First-principles data

## EtCOOH adsorbed on bare Ru(0001), molecularly adsorbed at 0.99 per nm²
r²SCAN+rVV10 results
d_min(O_ads-Ru_surf): 2.14 Å
largest Δr(C–O) upon adsorption: -0.047 Å
largest Δr(O–H) upon adsorption: 0.035 Å